(100) VNbB surface (space group I4/mmm), 9.9 Å thick film; LDA; E_vac − EF 4.24 eV
(100) CuBaSe2 surface (space group P4/nmm), 9.1 Å thick film; MS1; E_vac − EF 4.57 eV
(010) W3Ta4 surface (space group Cm), 4.8 Å thick film; PBEsol; E_vac − EF 3.76 eV
(101) Ir2Mo surface (space group I41/amd), 7.6 Å thick film; PBEsol; E_vac − EF 4.95 eV
(100) PdMnP surface (space group P4/nmm), 7.3 Å thick film; r²SCAN; E_vac − EF 4.46 eV
(10-10) PbCuEr surface (space group P63mc), 3.9 Å thick film; PBEsol; E_vac − EF 4.02 eV
(001) Cd4MgO5 surface (space group I4/mmm), 11.5 Å thick film; LDA (remark: doubtful); E_vac − EF 4.87 eV
Pt7SnSb2 (space group I4/mmm), (100) surface, 7.9 Å film; HSEsol; E_vac − EF 4.74 eV
(10-10) PtHf6Se2 surface (space group P-62m), 12.8 Å thick film; SCAN+rVV10; E_vac − EF 3.88 eV
(100) Zn3Ni4Mn2 surface (space group C2/m), 11.2 Å thick film; LDA; E_vac − EF 3.83 eV
(10-10) Ga3RuSr2 surface (space group P63/mmc), 9.9 Å thick film; r2SCAN+rVV10; E_vac − EF 2.32 eV
(110) CuAu3Hf2 surface (space group P4mm), 7.4 Å thick film; r2SCAN+rVV10; E_vac − EF 4.51 eV
(11-20) Al2CuNiCo surface (space group P3m1), 3.9 Å thick film; r²SCAN; E_vac − EF 4.51 eV
Co2YBGe, (100)-oriented slab, ~7 Å thick, indexed on the ordered crystal's axes, outermost Co replaced by Cu; PBEsol; E_vac − EF 3.61 eV
SrRuIrGa2 (space group I-4m2), (100) surface, 12.7 Å film; r²SCAN; E_vac − EF 3.97 eV
(100) Ni3Rh4Ge surface (space group I4/mmm), 3.8 Å thick film; PBEsol; E_vac − EF 5.04 eV
(11-20) Ga2NiBa surface (space group R-3m), 8.3 Å thick film; PBEsol; E_vac − EF 3.18 eV
NbNi2Al5 (space group I4/mmm), (100) surface, 3.9 Å film; HSE06; E_vac − EF 4.45 eV
(001) Al8Ir2V surface (space group Immm), 11.1 Å thick film; LDA; E_vac − EF 4.58 eV
(100) Zn8PdCa3 surface (space group C2/m), 4.4 Å thick film; HSE06; E_vac − EF 3.31 eV
(11-20) PdRbF6 surface (space group R-3m), 3.9 Å thick film; vdW-DF3-opt1; E_vac − EF 8.72 eV
(110) ZrHf4C5 surface (space group I4/m), 20.7 Å thick film; r²SCAN; E_vac − EF 3.80 eV
(11-20) CuAuZr surface (space group P-6m2), 11.2 Å thick film; HISS; E_vac − EF 4.28 eV
(010) Zr5CaN6 surface (space group C2/m), 9.7 Å thick film; r²SCAN; E_vac − EF 2.65 eV